DFT results

With PBEsol on HSE06 geometries, we obtain for a complex of Al substituting for Ga and Cd substituting for Ga (AlGa–CdGa) in gallium nitride (charge 0, spin 1/2, about Cs symmetry, nucleus: Ga with 4 N at 1.93 to 1.95 Å, 1.94 Å from the atom with the most spin, mean of 2 alike) a quadrupole coupling eQVzz/h of ⁶⁹Ga of 7.38 MHz and a net spin on the atom (in its Voronoi cell) of 0.000 electrons.